Q: What does MACE-MPA-0 (machine-learned potential) give for W2CoPt2Ni (P4mm) (on the lattice of Fe2CoPt2Ni)?
A: The elastic stiffness constant C44 is 225.8 GPa, the isotropic Poisson ratio (VRH) is 0.340, the aggregate compressional wave velocity VP is 5.646 km/s, the speed of sound (shear waves, polycrystal) is 2.780 km/s and the Debye temperature ΘD from the average sound velocity is 393.3 K.

Task: estimate the HSE06 result for ZnGa2SnO6 (R3) (+2% uniaxial strain along [11-20]).
Answer: average volume per atom 10.6 Å³/atom

Q: What does rev-vdW-DF2 give for InGaS₃ (Cmc2₁, orthorhombic) (biaxially strained by +2.4% in the (010) plane)?
A: The conduction-band effective mass is 0.16 m₀.

Measurements on unstrained Mn3Ge (phase not stated) find a band gap of 0 eV (a metal, no gap).
Q: What does TM give for Mn₃Ge (Pm3̄m, cubic) (uniaxial strain ε = +3% along [001])?
A: The calculated band gap is 0.00 eV.